[r2SCAN+rVV10] bare Ru(0001), reaction RuCpEt(CO)2 → C9H9O2Ru* + H* (by C-H scission; RuCpEt(CO)2 = dicarbonyl(cyclopentadienyl)(ethyl)ruthenium), 1.01 nm² cell: partial charge of the reacting C atom at the transition state from Bader analysis = -0.23 e, partial charge of the reacting H atom at the transition state from Bader analysis = 0.00 e